Calculated properties

crystal  space group  system  theory  remark  ionization potential (IP) [eV]  measured
calcium dioxide  -  (001) surface slab, ca. 14 Å thick, outermost calcium exchanged for barium  HLE16  -  2.88  -
Cs2SiH6(11-20) slab  P-3m1  slab thickness = 8.6 Å  EV93  -  3.65  -
marrite (AgPbAsS3)  -  (001) face, slab thickness = 7.3 Å  TASK  -  5.18  -
zinc(II) oxide(001) slab  Pnma  slab thickness = 10.4 Å  HLE16  -  6.71  ZnO (P63mc): ionisation energy 8 eV (approximate)
InAlCl6  C2  ultrathin sheet, 3L  HSE06+D3  -  8.92  -
HC2N3  Cmc21  (110) surface, 11.6 Å film  optB86b-vdW  -  6.73  -
RbMgMnCl6  C2  (100) surface, 9.8 Å film  r²SCAN+rVV10  -  7.16  -
rutile SnO2  P42/mnm  (101) surface, 13.3 Å film  r²SCAN+SOC  -  7.46  SnO2 (P42/mnm): ionisation energy 7.9 eV (valence band maximum relative to vacuum)
Cu2GeSe3  Cmc21  (110) surface, 11.7 Å film  r²SCAN+D3(BJ)-ATM  -  5.00  -
Sr2CdTeO6  C2/m  (010) surface, 11.5 Å film  r²SCAN+D4  -  6.31  -
alpha-lead(IV) oxide(010) slab  Pbcn  slab thickness = 5.9 Å  PBEsol  -  7.39  -
Lu2ZrO5  -  (001) surface slab, thickness t ≈ 11 Å (ordered-cell indices), Y substitution at the outermost Lu sites  PBEsol  -  4.36  -
CsZnInP2(010) slab  C2/m  slab thickness = 4.2 Å  PBEsol  -  4.04  -
Cd4ZnTe5(100) slab  I-4  slab thickness = 10.1 Å  r2SCAN  -  5.34  -
B4PAs2Sb  R3m  (11-20) surface, 8.5 Å film  r²SCAN+rVV10  -  5.23  -
ScIn3GaN5  Imm2  (100) surface, 3.4 Å film  r²SCAN+D3(BJ)-ATM  doubtful: the cells may differ in a second way, such as a distortion that only some of them made, so their differences needn't come from the stated change  4.92  -
CdZn2Te3(010) slab  Imm2  slab thickness = 19.7 Å  HISS  -  5.97  -
Ca2MgO3(001) slab  Immm  slab thickness = 14.6 Å  r2SCAN  -  3.46  -
HfO2  -  (110) film, about 11 Å thick  PBEsol  -  5.69  -
TiSnSe4  P2/c  ultrathin sheet, 1L  LDA  -  5.95  -
AgCd2AlO4  I-42m  (100) surface, 5.1 Å film  r²SCAN+rVV10  -  6.36  -
CaAg2SiSe4(100) slab  I222  slab thickness = 14.1 Å  rev-vdW-DF2  -  5.17  -
sodium iron trifluoride(100) slab  Pnma  slab thickness = 5.7 Å  PBEsol  -  3.69  -
Tl2SeBr6(101) slab  I4/m  slab thickness = 17.7 Å  r2SCAN  -  6.81  -